First-principles data

Calculations on Mg3Ni2Sn2 (space group R-3m, #166) with DFT (r2SCAN) yield a Fermi-level density of states of 0.34 per eV per atom.

With DFT (r2SCAN), we obtain for Na3N (trisodium nitride) (space group P6/mmm, #191) a Fermi-level density of states of 0.050 per eV per atom.

With r2SCAN+rVV10, we obtain for Cs2YbInI6 (space group Fm-3m, #225) a Fermi-level density of states of 0.66 per eV per atom.

With DFT (r2SCAN), we obtain for Ca4IrZn (space group C2/c) a Fermi-level density of states of 0.55 per eV per atom.

Calculations on LaMg16Al12 (space group R3m, #160) with DFT (r2SCAN) yield a Fermi-level density of states of 0.30 per eV per atom.

With DFT (r2SCAN), we obtain for Sc2TiAl3 (space group Imma, #74) a Fermi-level density of states of 0.49 per eV per atom.

With DFT (r2SCAN), we obtain for SrMnAuP (space group P4/nmm, #129) a Fermi-level density of states of 0.39 per eV per atom.

Calculations on NpPd5Al2 (space group I4/mmm) with DFT (r2SCAN) yield a Fermi-level density of states of 0.30 per eV per atom.

With DFT (r2SCAN), we obtain for CaCoP (space group C2/m, #12) a Fermi-level density of states of 0.43 per eV per atom.

Calculations on Sc6Zn2In (space group Immm, #71) with DFT (r2SCAN) yield a Fermi-level density of states of 0.74 per eV per atom.

With DFT (r2SCAN), we obtain for BaPdN (space group P42/mmc, #131) a Fermi-level density of states of 0.42 per eV per atom.

Calculations on La2IrAl8 (space group P4/mmm) with DFT (r2SCAN) yield a Fermi-level density of states of 0.30 per eV per atom.

With DFT (r2SCAN), we obtain for Ba3Bi2O7 (space group I4/mmm, #139) a Fermi-level density of states of 0.15 per eV per atom.

With r2SCAN+rVV10, we obtain for BaSrCuTe3 (space group Cmcm, #63) a Fermi-level density of states of 0.52 per eV per atom.

Calculations on CaPt2Al (space group P63/mmc, #194) with DFT (r2SCAN) yield a Fermi-level density of states of 0.35 per eV per atom.

Calculations on Ta3Sb (space group Pm-3n, #223) with DFT (r2SCAN) yield a Fermi-level density of states of 0.30 per eV per atom.

Calculations on SrY2Ni4Ga2 (space group C2/m, #12) with DFT (r2SCAN) yield a Fermi-level density of states of 0.61 per eV per atom.

With DFT (r2SCAN), we obtain for Zr2V12P7 (space group P-6) a Fermi-level density of states of 0.52 per eV per atom.

Calculations on Ba2Pd6GaB (space group R-3m, #166) with DFT (r2SCAN) yield a Fermi-level density of states of 0.42 per eV per atom.

Calculations on CrPo2 (space group Pnnm) with r2SCAN+rVV10 yield a Fermi-level density of states of 0.56 per eV per atom.

With DFT (r2SCAN), we obtain for CeCuIn (space group P-62m, #189) a Fermi-level density of states of 0.74 per eV per atom.

Calculations on SrIr3Ga4 (space group P4/mmm, #123) with DFT (r2SCAN) yield a Fermi-level density of states of 0.45 per eV per atom.

Calculations on Ba5Ga2Sn5 (space group C2/m, #12) with DFT (r2SCAN) yield a Fermi-level density of states of 0.37 per eV per atom.

Calculations on BaPd4Bi2 (space group I4/mcm, #140) with DFT (r2SCAN) yield a Fermi-level density of states of 0.56 per eV per atom.

With DFT (r2SCAN), we obtain for La3Hg2 (space group I4/mmm, #139) a Fermi-level density of states of 0.88 per eV per atom.

Calculations on VPd6Zn (space group P4/mmm, #123) with DFT (r2SCAN) yield a Fermi-level density of states of 0.59 per eV per atom.

With DFT (r2SCAN), we obtain for YPt2CuAl (space group I-4m2, #119) a Fermi-level density of states of 0.40 per eV per atom.

With DFT (r2SCAN), we obtain for Mg2Zn15Ga2 (space group R-3m, #166) a Fermi-level density of states of 0.25 per eV per atom.

Calculations on Mo3P (trimolybdenum phosphide) (space group I-42m, #121) with DFT (r2SCAN) yield a Fermi-level density of states of 0.70 per eV per atom.

Calculations on CaRhZn11 (space group C2/m, #12) with DFT (r2SCAN) yield a Fermi-level density of states of 0.39 per eV per atom.

With DFT (r2SCAN), we obtain for Cu8Zn2Si (space group C2/m, #12) a Fermi-level density of states of 0.26 per eV per atom.

With DFT (r2SCAN), we obtain for VNiRuRh (space group Pmmm, #47) a Fermi-level density of states of 0.65 per eV per atom.